Calculated properties

- WSBr4 (No. 79): r²SCAN+D4 stabilisation energy of the polar phase relative to the non-polar reference 127.1 meV/atom, energy barrier for polarization reversal 127.1 meV/atom
- Ge2BrCl3 (No. 11): optB86b-vdW, an upper bound stabilisation energy of the polar phase relative to the non-polar reference 0.0 meV/atom, energy barrier for polarization reversal 0.0 meV/atom
- Sr2CaC3S (No. 4): BEEF-vdW, an upper bound stabilisation energy of the polar phase relative to the non-polar reference -4.1 meV/atom